{"formula": "Pt8MoCrV2", "sg": "Fmmm, no. 69", "xc": "PBEsol", "remark": "not the ground state", "VMoPt4–VCrPt4 mixing energy (Pmmm endmembers as reference) [meV per atom]": -3.028, "VRH Poisson's ratio": 0.286, "polycrystalline P-wave velocity [km s⁻¹]": 5.141, "polycrystalline transverse sound velocity [km s⁻¹]": 2.813, "Debye characteristic temperature from elastic data [K]": 384.8}